First-principles data

Formula & Symmetry & Method & Remark & Mixing energy relative to HfB₂ and VB₂ in the P6/mmm structure [meV per atom] \\
\hline
rhombohedral VHf₂B₆ & No. 166 & DFT (PBE) & doubtful: it includes the strain energy of another functional's geometry & 60.29 \\